At the DFT-HSE06 level, a slab cut parallel to the (001) plane of CoPt (~7 Å thick, outermost Pt replaced by Rh) shows a work function φ of 4.5 eV.
At the HISS level, a (010)-oriented surface of ordered In0.5Al0.5Se (Cc) (4.3 Å slab) shows a calculated lowest direct bandgap of 2.430 eV.
According to HISS, neutral Mg_{Pb} (site 2 of 2) in MgPb2SnTe4 (P2/m) (supercell size: 32 atoms) has a calculated widest band gap in the vicinity of the Fermi level of 0.635 eV and a calculated energy gap between occupied and unoccupied states of 0.635 eV.
According to DFT-r2SCAN, Cr_{Ge} (site 2 of 2) in alpha-germanium nitride (1 out of 12) has a calculated widest band gap in the vicinity of the Fermi level of 1.426 eV and a calculated energy gap between occupied and unoccupied states of 1.426 eV.
At the LDA (VWN) level, ordered Ag2Te0.5Se2.5 (I4/m) shows a density of states within about 0.4 eV of the Fermi energy of 0.484 states/eV per atom.
At the DFT-r2SCAN level, neutral Te_{Se} (next to 2 Hf and 1 Ta) in HfTaSe2Te2 (P-1) (supercell size: 24 atoms) shows a density of states within about 0.4 eV of the Fermi energy of 0.442 states/eV per atom.
At the optB88-vdW level, I substituting for Te (site 3 of 3) in Au2GaTe3 (Cc) (1 in 18) (remark: doubtful: it includes the strain energy of another functional's geometry) shows a ΔE_sub of -0.7 eV.
According to DFT-HSE06, Ti8AlS9 (R3m) (close pair) has a density of states within about 0.4 eV of the Fermi energy of 0.224 states/eV per atom.
According to DFT-PBEsol, a (100)-oriented surface of Ba2CdP2 (Cmc2_1) (4.4 Å slab) has an E_vac − E_VBM of 2.5 eV.
At the DFT-HSE06 level, neutral Ba_{Pt} (6-fold site) in Ba3Pt7Sn2 (C2/m) (supercell size: 36 atoms) shows a density of states within about 0.4 eV of the Fermi energy of 0.347 states/eV per atom.
At the DFT-r2SCAN level, CoI2O6 (P21) shows a largest local spin magnetic moment μ_spin of 2.632 μ_B.
According to TASK, AgAlGeO4 (I-4) has a calculated widest band gap in the vicinity of the Fermi level of 3.211 eV and a calculated energy gap between occupied and unoccupied states of 3.211 eV.